1. 4H-CSi in P63mc, No. 186, (Cl(C) + Ti(Si)) complex, 4H phase, net charge +2, total spin 1/2, k sites of the carbon and silicon sublattices, approximate point group Cs: PBEsol on HSE06 geometries net spin on all the C atoms 0.17 electrons, net spin on all the Cl atoms 0.04 electrons, net spin on all the Si atoms 0.23 electrons, net spin on all the Ti atoms 0.55 electrons
2. zincblende GeSi, vanadium interstitial defect, an ordered alloy, charge 0, spin 1/2, about C3v symmetry, nucleus: Si with 4 Ge at 2.40 Å, 9.93 Å from the atom with the most spin, mean of 3 alike: HSE06 (remark: the ground state is unsure) net spin on the atom (in its Voronoi cell) -0.001 electrons, net s spin on the atom (in its PAW sphere) -0.001 electrons
3. In-substituted rutile TiO2 (24-f.u. supercell, 2 In_Ti, 1 oxygen vacancy), lowest-energy configuration found, relaxed to zero stress, space group P1, parent rutile axes with a ≤ b: r2SCAN+rVV10 (remark: not checked against measurements; the rutile cell can't hold a distortion that may lower it; the cell is polar, so this may be a frozen ferroelectric's response; undoped rutile TiO2 comes out much too soft; includes local shifts around the defects) ionic polarization from formal charges 1.5 μC/cm²
4. NbI5 adsorbed on Si-terminated NbSi2(10-12) precovered with 7.8 Cl per nm², supercell area of 1.53 nm²: r2SCAN+rVV10//rev-vdW-DF2 (remark: the same calculation in rev-vdW-DF2 missed its lab check on clean surfaces; the surface itself rearranges; the layer rearranges into a lower form than its reference; an adsorbed state may be short-lived; it may split as it lands; the layer has a lower arrangement that the search missed) adsorption energy (negative if bound) -0.66 eV